DFT results

CuNi4Zn5 (#123) | r2SCAN | phonon contribution to the basal-plane electrical resistivity at room temperature: 5.871 uOhm cm | phonon resistivity ρ_ph parallel to c at room temperature: 3.495 uOhm cm | EPC constant λ: 0.159 | electron mean free path λ (300 K): 22.77 nm
Ba2NiCuAs2 (#187) | PBEsol (remark: doubtful) | phonon contribution to the basal-plane electrical resistivity at room temperature: 24.50 uOhm cm | phonon resistivity ρ_ph parallel to c at room temperature: 3083 uOhm cm | EPC constant λ: 0.553 | electron mean free path λ (300 K): 8.458 nm
ThSi2-type BaGe2 (I41/amd) | r2SCAN | phonon contribution to the basal-plane electrical resistivity at room temperature: 97.70 uOhm cm | phonon resistivity ρ_ph parallel to c at room temperature: 173.3 uOhm cm | EPC constant λ: 0.869 | electron mean free path λ (300 K): 3.033 nm
CaPd2PGe (#107) | r2SCAN | phonon contribution to the basal-plane electrical resistivity at room temperature: 41.32 uOhm cm | phonon resistivity ρ_ph parallel to c at room temperature: 18.19 uOhm cm | EPC constant λ: 0.533 | electron mean free path λ (300 K): 5.220 nm
Ta5Rh (#123) | r2SCAN | phonon contribution to the basal-plane electrical resistivity at room temperature: 16.83 uOhm cm | phonon resistivity ρ_ph parallel to c at room temperature: 40.80 uOhm cm | EPC constant λ: 0.628 | electron mean free path λ (300 K): 5.027 nm
TaWMo2N4 (P-3m1), at 6 GPa | r2SCAN | phonon contribution to the basal-plane electrical resistivity at room temperature: 11.50 uOhm cm | phonon resistivity ρ_ph parallel to c at room temperature: 60.60 uOhm cm | EPC constant λ: 0.684 | electron mean free path λ (300 K): 5.790 nm
RhCuAl6 (#123) | r2SCAN | phonon contribution to the basal-plane electrical resistivity at room temperature: 15.57 uOhm cm | phonon resistivity ρ_ph parallel to c at room temperature: 15.22 uOhm cm | EPC constant λ: 0.514 | electron mean free path λ (300 K): 7.420 nm
BaPdAs (#187) | r2SCAN (remark: doubtful: two programs disagree under PBEsol) | phonon contribution to the basal-plane electrical resistivity at room temperature: 21.94 uOhm cm | phonon resistivity ρ_ph parallel to c at room temperature: 419.4 uOhm cm | EPC constant λ: 0.507
Ti3W2Ru (P4/mmm) | r2SCAN | phonon contribution to the basal-plane electrical resistivity at room temperature: 22.35 uOhm cm | phonon resistivity ρ_ph parallel to c at room temperature: 41.50 uOhm cm | EPC constant λ: 1.030 | electron mean free path λ (300 K): 2.953 nm
Y2ZrZn (#99), in the Sc2ZrZn lattice | r2SCAN (remark: doubtful) | phonon contribution to the basal-plane electrical resistivity at room temperature: 108.2 uOhm cm | phonon resistivity ρ_ph parallel to c at room temperature: 169.0 uOhm cm | EPC constant λ: 1.671 | electron mean free path λ (300 K): 1.182 nm
ZrTiCSe (P-6m2) | r2SCAN | phonon contribution to the basal-plane electrical resistivity at room temperature: 19.33 uOhm cm | phonon resistivity ρ_ph parallel to c at room temperature: 37.43 uOhm cm | EPC constant λ: 0.152 | electron mean free path λ (300 K): 16.33 nm
HfNb3Ti2N6 (P3m1), on the lattice of HfNb3V2N6 | r2SCAN | phonon contribution to the basal-plane electrical resistivity at room temperature: 70.20 uOhm cm | phonon resistivity ρ_ph parallel to c at room temperature: 188.4 uOhm cm | EPC constant λ: 0.613 | electron mean free path λ (300 K): 3.117 nm